Calculated properties

Q: What does MACE-MPA-0 (machine-learned potential) give for Sc3Co2Zn (P4/mmm) (remark: without LO-TO splitting)?
A: The highest Γ-point phonon frequency is 244 1/cm.